Calculated properties

Calculations on a free-standing 2D crystal of ScGe<sub>2</sub>SbS<sub>5</sub> (uniaxially strained by +2% along a shortest lattice vector) with DFT (PBE) (remark: doubtful) yield an ionisation energy of 6.46 eV.
Calculations on a sheet of SnSSe with DFT (r2SCAN) (remark: doubtful) yield an ionisation energy of 6.26 eV.